We ran PBEsol on Fe2InN (P63/mmc) and found that its lowest Γ-point phonon frequency excluding acoustic modes (imaginary reported as negative) is 67.35 cm-1. We ran PET-OMat-S (machine-learned potential) on HfMo₅ (#65) and found that its lowest Γ-point phonon frequency excluding acoustic modes (imaginary reported as negative) is 147.6 cm-1. When Cs2GeI4 (I4/mmm) is calculated with PBEsol, the lowest Γ-point phonon frequency excluding acoustic modes (imaginary reported as negative) is 30.53 cm-1. When ordered ZnS₀.₂₅Te₀.₇₅ (#156) is calculated with Stillinger-Weber (force field), the lowest Γ-point phonon frequency excluding acoustic modes (imaginary reported as negative) is 45.07 cm-1. When Mg2Cd2S3Se (Cmm2) is calculated with r2SCAN, the lowest Γ-point phonon frequency excluding acoustic modes (imaginary reported as negative) is 55.25 cm-1. When Eu₂Zn₇Al (#115) is calculated with SevenNet-0 (machine-learned potential), the lowest Γ-point phonon frequency excluding acoustic modes (imaginary reported as negative) is 40.15 cm-1. We ran SevenNet-0 (machine-learned potential) on CuSnO3 (R-3) and found that its lowest Γ-point phonon frequency excluding acoustic modes (imaginary reported as negative) is 76.15 cm-1. When CeCu₂Si₂ (#139) (under 4 GPa pressure) is calculated with MACE-MPA-0 (machine-learned potential), the lowest Γ-point phonon frequency excluding acoustic modes (imaginary reported as negative) is 84.96 cm-1. We ran PBEsol on MgSc₂HfO₆ (#146) and found that its lowest Γ-point phonon frequency excluding acoustic modes (imaginary reported as negative) is 174.3 cm-1, its average electronic part of the relative permittivity is 4.404, its polarization-averaged long-wavelength refractive index is 2.099 and its refractive index difference ne − no is -0.069. When Gd2CrO6 (I-42m) is calculated with CHGNet 0.3.0 (machine-learned potential), the lowest Γ-point phonon frequency excluding acoustic modes (imaginary reported as negative) is 59.67 cm-1. We ran PET-OMat-S (machine-learned potential) on Nb₂TaW₆ (#12) and found that its lowest Γ-point phonon frequency excluding acoustic modes (imaginary reported as negative) is 129.7 cm-1. We ran MACE-MPA-0 (machine-learned potential) on RhPt5Ru4 (P4/mmm) and found that its lowest Γ-point phonon frequency excluding acoustic modes (imaginary reported as negative) is 50.58 cm-1. We ran MACE-MPA-0 (machine-learned potential) on Ag₆Pd (#148) and found that its lowest Γ-point phonon frequency excluding acoustic modes (imaginary reported as negative) is 82.61 cm-1. When Hf₃Sc₃Ru₄Ir₂ (#123) is calculated with SevenNet-l3i5 (machine-learned potential), the lowest Γ-point phonon frequency excluding acoustic modes (imaginary reported as negative) is 55.38 cm-1. When SiH3Br (Cmc21) is calculated with rVV10, the lowest Γ-point phonon frequency excluding acoustic modes (imaginary reported as negative) is 45.21 cm-1. We ran PET-OMat-S (machine-learned potential) on CaAgAl₄Ge₂ (#166) and found that its lowest Γ-point phonon frequency excluding acoustic modes (imaginary reported as negative) is 55.54 cm-1.